Calculations on LaRhZn2 (space group Pmmn) with r²SCAN yield a worst-axis ρ0λ of 33.0 ×10⁻¹⁶ Ω m².

Calculations on Sc3Fe7Al2 (space group R-3m) with r²SCAN yield a worst-axis ρ0λ of 21.1 ×10⁻¹⁶ Ω m² and a spin polarization P of the electric current of 55 %.

With r²SCAN, we obtain for LaFeAl11 (space group C2/m) a worst-axis ρ0λ of 28.1 ×10⁻¹⁶ Ω m².

Calculations on MgCuAl4 (space group Cmcm) with r²SCAN yield a worst-axis ρ0λ of 18.0 ×10⁻¹⁶ Ω m².